crystal  system  functional  remark  As 3d5/2 relative binding energy (substrate line set to zero) [eV]  ΔBE_initial(As 3d5/2) vs. substrate peak [eV]  final-state (screening) contribution to the As 3d5/2 binding energy shift from the substrate line [eV]
clean (110) surface of In0.5Ga0.5As  surface As atom (bonded to 2 Ga and In, and to Si of the adsorbate; 0.5 Å below the adsorbate-free surface's top heavy atom) beside reacted SiH2Cl2 (split into ClH2Si (on As) and Cl (on Ga)), coverage 0.69 per nm²  r²SCAN ΔSCF on r²SCAN+rVV10 geometries  its lab check passed, but had no case like this; the alloy is an ordered stand-in; other products may be lower  0.53  0.28  0.25